Calculated properties

- Cd3HgO4 (space group No. 31): r²SCAN reflectance (450 nm) 14 %, reflectance (550 nm) 15 %, reflectance (633 nm) 16 %, reflectance (650 nm) 16 %
- Mn5Si3 (space group No. 140): r²SCAN plasma frequency 2.18 eV, rms Fermi velocity 2.21 ×10⁵ m/s, resistivity times mean free path 24.1 ×10⁻¹⁶ Ω m², lowest plasma frequency 2.17 eV, highest plasma frequency 2.20 eV, resistivity times mean free path along best axis 21.7 ×10⁻¹⁶ Ω m²
- C14H14BrNO2 (space group No. 9): r2SCAN+rVV10 mean electron effective mass 6.10 electron masses
- C38H38O4 (space group No. 2): r2SCAN+rVV10 hole mass (along [1−11]) 1.5 m_e, hole mass (at 29° from [10−1]) 2.5 m_e, hole mass (at 16° from [011]) 42 m_e
- BRu2SrZn2 (space group No. 123): r²SCAN formation energy -0.25 eV per atom
- Ca2Ni3CuAs4 (space group P-4m2): r²SCAN permittivity at 633 nm (ε1) -5.1, permittivity at 633 nm (ε2) 7.5
- Bi2InTe4 (space group No. 166): r2SCAN+rVV10 elastic constant (C11) 54.7 GPa, elastic constant (C12) 28.5 GPa, elastic constant (C13) 22.6 GPa, elastic constant (C33) 45.1 GPa, elastic constant (C44) 12.6 GPa, elastic constant (C14) -2.0 GPa
- Rb2Mg2S3 (space group C2/m): r2SCAN+rVV10 shifted to the HSE06 gap refractive index at long wavelengths 1.89, electronic permittivity 3.57, refractive index at 589 nm 1.95, birefringence at long wavelengths 0.012, birefringence at 589 nm 0.016, Abbe number 23
- As7Nd2Ni12 (space group No. 174): r²SCAN nearest neighbours (Ni–As) 2.24 Å, nearest neighbours (Nd–As) 3.01 Å
- LiNpO2(PO4) (space group P-1): r2SCAN shifted to the HSE06 gap refractive index at 589 nm (at 40° from a) 1.76, refractive index at 589 nm (at 35° from b) 1.78, refractive index at 589 nm (at 45° from c) 1.81
- Cu2EuSi2 (space group No. 139): r²SCAN (remark: metallic, and in good metals electrons carry most of the heat) bulk over shear modulus 1.48, longitudinal sound speed 5.33 km/s, transverse sound speed 3.18 km/s, mean sound speed 3.51 km/s, Debye temperature 412 K, minimum lattice thermal conductivity 1.0 W/(m K)
- Li4MgPt2Zn (space group No. 115): r²SCAN nearest neighbours (Li–Li) 2.58 Å, nearest neighbours (Li–Zn) 2.58 Å, nearest neighbours (Li–Pt) 2.61 Å, nearest neighbours (Mg–Pt) 2.70 Å
- Al2FeNi (space group No. 225): r²SCAN log moment slope with log volume 3.13, hydrostatic bulk modulus 149 GPa
- AtLiO6Ra2 (space group No. 225): r²SCAN electron density of states mass 0.51 m_e, effective density of conduction states at 300 K 9.2e+18 per cm³, distance to the next conduction band 4.61 eV, hole mass 2.8 m_e, hole density of states mass 11 m_e, effective density of valence states at 300 K 9.2e+20 per cm³
- Cr3NiRh4 (space group No. 139): r²SCAN resistivity times mean free path along worst axis 26.3 ×10⁻¹⁶ Ω m²
- LaMg3Pd (space group P21/m): r²SCAN volume 23.9 Å³ per atom
- Ag2Br8NpPb (space group No. 2): r2SCAN+U energy above hull 18 meV/atom, density 5.32 g/cm³
- GaK6Na3Sb4 (space group No. 194): r2SCAN+rVV10 calculated least direct gap with spin-orbit coupling 1.05 eV
- Ba6PdSe5 (space group No. 12): r²SCAN r2SCAN gap without the coupling 1.94 eV
- Ti3CrIr2 (space group P4/mmm): r²SCAN electrons per atom (filled shells, Ti 3d) 2.8, band centre from the Fermi level (filled shells, Ti 3d) -2.61 eV, electrons per atom (filled shells, Cr 3d) 5.3, band centre from the Fermi level (filled shells, Cr 3d) -1.53 eV, electrons per atom (filled shells, Ir 5d) 8.0, band centre from the Fermi level (filled shells, Ir 5d) -4.03 eV
- Au12Mg3V (space group No. 123): r²SCAN states at Fermi level with spin-orbit coupling 0.41 per eV per atom
- Ca2CuZn (space group No. 38): r²SCAN plasma frequency 4.80 eV, rms Fermi velocity 5.95 ×10⁵ m/s, resistivity times mean free path 13.8 ×10⁻¹⁶ Ω m², lowest plasma frequency 3.60 eV, highest plasma frequency 5.89 eV, resistivity times mean free path along best axis 9.55 ×10⁻¹⁶ Ω m²
- PtSn3Y3 (space group No. 12): r²SCAN formation energy -0.97 eV per atom
- LaNi2Si2 (space group P4/nmm): r²SCAN field gradient Vzz (La) 4.25 ×10²¹ V/m², field gradient's asymmetry (La) 0.00, quadrupole coupling size (La) 21.1 MHz, highest NQR line (La) 4.53 MHz